Compound  Method  Remark  Gate dielectric density [g/cm³]  Optical permittivity of the dielectric
Al0.6La0.4O0.91N0.39/4H-SiC stack  r²SCAN  a learned potential made the glass  4.48  3.88